Computed values

| crystal | space group | method | result |
|---|---|---|---|
| Ni₄Mo | R3̄m, #166 | MACE-MPA-0 (machine-learned potential) | c44 79.93 GPa; Poisson's ratio (Voigt–Reuss–Hill average) 0.342; speed of sound (longitudinal, polycrystalline) 5.885 km s⁻¹; aggregate shear-wave velocity VS 2.886 km s⁻¹; Debye temperature from elastic wave velocities 421.6 K |
| Co4Cu5 | I4/mmm | EAM (force field) | c44 93.17 GPa; Poisson's ratio (Voigt–Reuss–Hill average) 0.303; speed of sound (longitudinal, polycrystalline) 4.909 km s⁻¹; aggregate shear-wave velocity VS 2.608 km s⁻¹; Debye temperature from elastic wave velocities 384.7 K |
| TiW₂Ta₃ | P4/mmm, #123 | EAM (force field) | c44 108.2 GPa; Poisson's ratio (Voigt–Reuss–Hill average) 0.318; speed of sound (longitudinal, polycrystalline) 4.471 km s⁻¹; aggregate shear-wave velocity VS 2.312 km s⁻¹; Debye temperature from elastic wave velocities 299.1 K |
| RuHfZr | I4mm, #107 | PET-OMat-S (machine-learned potential) | c44 56.38 GPa; Poisson's ratio (Voigt–Reuss–Hill average) 0.304; speed of sound (longitudinal, polycrystalline) 4.573 km s⁻¹; aggregate shear-wave velocity VS 2.427 km s⁻¹; Debye temperature from elastic wave velocities 303.1 K |
| In₂NAs | P4̄m2, #115 | PET-OMAD-S (machine-learned potential) | c44 35.35 GPa; Poisson's ratio (Voigt–Reuss–Hill average) 0.354; Vickers hardness HV from an empirical formula 4.101 GPa; speed of sound (longitudinal, polycrystalline) 4.375 km s⁻¹; aggregate shear-wave velocity VS 2.080 km s⁻¹; Debye temperature from elastic wave velocities 252.2 K |
| Hf2AlN MAX phase | P63/mmc | MACE-MPA-0 (machine-learned potential) | c44 97.47 GPa; Poisson's ratio (Voigt–Reuss–Hill average) 0.256; speed of sound (longitudinal, polycrystalline) 4.986 km s⁻¹; aggregate shear-wave velocity VS 2.854 km s⁻¹; Debye temperature from elastic wave velocities 377.4 K |
| zircon-type lutetium arsenate | - | PBEsol | c44 69.12 GPa; frequency of the highest optical mode at Γ in the computed cell 867.4 cm-1; Poisson's ratio (Voigt–Reuss–Hill average) 0.309; speed of sound (longitudinal, polycrystalline) 5.821 km s⁻¹; aggregate shear-wave velocity VS 3.058 km s⁻¹; Debye temperature from elastic wave velocities 436.8 K |
| Be₄Se₃O | P4̄3m, #215 | AM05 | c44 81.70 GPa; Poisson's ratio (Voigt–Reuss–Hill average) 0.220; speed of sound (longitudinal, polycrystalline) 6.528 km s⁻¹; aggregate shear-wave velocity VS 3.911 km s⁻¹; Debye temperature from elastic wave velocities 534.7 K |
| Ga₃InP₂Sb₂ | R3m, #160 | PBEsol | c44 26.36 GPa; Poisson's ratio (Voigt–Reuss–Hill average) 0.270; Vickers hardness HV from an empirical formula 4.823 GPa; speed of sound (longitudinal, polycrystalline) 4.446 km s⁻¹; aggregate shear-wave velocity VS 2.498 km s⁻¹; Debye temperature from elastic wave velocities 281.1 K |
| BSiPN₄ | R3, #146 | MACE-MPA-0 (machine-learned potential) | c44 28.05 GPa; Poisson's ratio (Voigt–Reuss–Hill average) 0.324; speed of sound (longitudinal, polycrystalline) 9.866 km s⁻¹; aggregate shear-wave velocity VS 5.037 km s⁻¹; Debye temperature from elastic wave velocities 734.8 K |
| Al₄P₂AsSb | P4̄2m, #111 | GFN1-xTB (tight binding) | c44 14.09 GPa; Poisson's ratio (Voigt–Reuss–Hill average) 0.352; Vickers hardness HV from an empirical formula 2.877 GPa; speed of sound (longitudinal, polycrystalline) 4.936 km s⁻¹; aggregate shear-wave velocity VS 2.357 km s⁻¹; Debye temperature from elastic wave velocities 280.9 K |
| ZnNiBaCl₆ | P312, #149 | HSE06 | c44 16.45 GPa; largest single-site spin moment (m_max) 1.710 Bohr magnetons; Poisson's ratio (Voigt–Reuss–Hill average) 0.333; speed of sound (longitudinal, polycrystalline) 4.047 km s⁻¹; aggregate shear-wave velocity VS 2.025 km s⁻¹; Debye temperature from elastic wave velocities 227.3 K |
| Ga₂AgHf₃ | P4/mmm, #123 | PET-OMat-S (machine-learned potential) | c44 69.90 GPa; Poisson's ratio (Voigt–Reuss–Hill average) 0.343; speed of sound (longitudinal, polycrystalline) 3.711 km s⁻¹; aggregate shear-wave velocity VS 1.815 km s⁻¹; Debye temperature from elastic wave velocities 228.6 K |
| SnZn₂AuCa | I4mm, #107 | MACE-MPA-0 (machine-learned potential) | c44 19.90 GPa; Poisson's ratio (Voigt–Reuss–Hill average) 0.372; speed of sound (longitudinal, polycrystalline) 3.141 km s⁻¹; aggregate shear-wave velocity VS 1.417 km s⁻¹; Debye temperature from elastic wave velocities 169.8 K |
| Al6N2PAs3 | P3m1 | PBEsol | c44 35.06 GPa; Poisson's ratio (Voigt–Reuss–Hill average) 0.335; Vickers hardness HV from an empirical formula 5.068 GPa; speed of sound (longitudinal, polycrystalline) 6.273 km s⁻¹; aggregate shear-wave velocity VS 3.124 km s⁻¹; Debye temperature from elastic wave velocities 398.7 K |
| Lu₂SrS₂H₄ | I4/mmm, #139 | PBEsol+D3(BJ)+SOC | c44 65.03 GPa; Poisson's ratio (Voigt–Reuss–Hill average) 0.198; speed of sound (longitudinal, polycrystalline) 4.941 km s⁻¹; aggregate shear-wave velocity VS 3.031 km s⁻¹; Debye temperature from elastic wave velocities 418.0 K |